Simulation summary

At the r2SCAN with HSE06 band edges level, O(i) in Nb2Li8O9 (P-1) shows a (2+/+) charge transition level above the VBM of 1.06 eV, a (2+/+) charge transition level below the CBM of 3.88 eV, a (+/0) charge transition level above the VBM of 1.30 eV, a (+/0) charge transition level below the CBM of 3.64 eV, a (0/−) charge transition level above the VBM of 1.66 eV and a (0/−) charge transition level below the CBM of 3.28 eV.
At the r2SCAN+rVV10 with HSE06 band edges level, Cl(S) in AlPS4 (P-42c) shows a (+/0) charge transition level above the VBM of 1.10 eV, a (+/0) charge transition level below the CBM of 2.63 eV, a (0/−) charge transition level above the VBM of 2.01 eV and a (0/−) charge transition level below the CBM of 1.71 eV.
According to r2SCAN, a nearest-neighbor V(Al)–Cl(O) pair in alpha-Al2O3 (remark: Cl_O–v_Al can rearrange into a lower defect) has a (+/0) charge transition level above the VBM of 0.64 eV, a (0/−) charge transition level above the VBM of 1.02 eV and a (−/2−) charge transition level above the VBM of 1.43 eV.
According to DD-RSH-CAM, K on Ba's site in Ba3Bi2(PO4)4 (C2/c) (site 8f at 0.22 0.06 0.77) (remark: further charges may be stable) has a (0/−) charge transition level above the VBM of 2.13 eV and a (0/−) charge transition level below the CBM of 5.27 eV.